Simulation summary

Calculations on an I4/mmm NbPd3(001)/I41/a CaZnF4(001) stack with r2SCAN+rVV10 with HSE06 band edges (remark: this method failed a lab check: a barrier's change between two metals on one substrate) yield an electron injection barrier of 2.57 eV and a hole injection barrier of 5.25 eV.